Simulation summary

[r2SCAN+rVV10//rev-vdW-DF2] the reaction Ru(C2H5)Cp(CO)2* → Ru(cyclo[CCHCHCHCH])(C2H5)(CO)2* + H* on Ru(10-15) precovered with 8.9 O per nm², 1.69 nm² cell (remark: the same calculation in rev-vdW-DF2 missed its lab check on clean surfaces' barriers; the layer has a lower arrangement that the search missed; the layer rearranges into a higher form than its reference, and a lower one may exist; the search may have missed a lower arrangement of the layer; it binds differently on the clean surface): transition-state energy relative to that on the clean surface, both referenced to the gas phase = 2.26 eV
[optB88-vdW//rev-vdW-DF2] HCOOH* dissociation into COOH* + H* on the Ir(111) surface at an acac coverage of 1.9 nm⁻², 1.61 nm² cell, acac: acetylacetonate (remark: the same calculation in rev-vdW-DF2 missed its lab check on clean surfaces' barriers; the clean surface's cell may differ in width): transition-state energy relative to that on the clean surface, both referenced to the gas phase = -0.21 eV
[RPBE//rev-vdW-DF2] the reaction Rh(EtCp)(cod)* → Rh(cyclo[CH2CH2CHCHCH2CHCHCH])(EtCp)* + H* on Rh(111) precovered with 7.6 O per nm², 1.57 nm² cell, cod: 1,5-cyclooctadiene (remark: the layer has a lower arrangement that the search missed; the layer rearranges into a higher form than its reference, and a lower one may exist; the search may have missed a lower arrangement of the layer; it binds differently on the clean surface): transition-state energy relative to that on the clean surface, both referenced to the gas phase = 0.57 eV
[r2SCAN+rVV10//rev-vdW-DF2] formation of HCO* and OH* from HCOOH* on molybdenum (110) precovered with (CH3)3CN at an areal density of 1.7 × 10¹⁴ cm⁻², supercell area of 1.75 nm² (remark: the same calculation in rev-vdW-DF2 missed its lab check on clean surfaces' barriers; the clean surface's cell may differ in width): transition-state energy relative to that on the clean surface, both referenced to the gas phase = -0.06 eV